amorphous InGaZnO₄ quenched at 270 K/ps, In atom (bonded to 5 O; 2.86 Å from the defect) at an O vacancy holding two H (charge +2; as one H on metal and a hydroxyl; the missing O was bonded to 2 Ga and 1 Zn; nearest metals Ga at 1.8 Å, Zn at 1.9 Å, Ga at 2.4 Å, In at 2.8 Å and Zn at 3.6 Å) | LAK on r2SCAN geometries (remark: such values missed their lab check, which had only other elements; a learned potential made the glass; includes a lasting rearrangement of the glass) | ¹¹⁵In quadrupolar coupling constant C_Q: 216 MHz